Computed values

formula  space group  method  near-Fermi-level density of states (DOS, window half-width ≈ 0.2 eV) [states/eV per atom]  spin polarisation in the vicinity of the Fermi level [%]  largest local magnetic moment (spin contribution) [μB]
Fe3In2  R-3m  r2SCAN  0.782  -56.16  2.502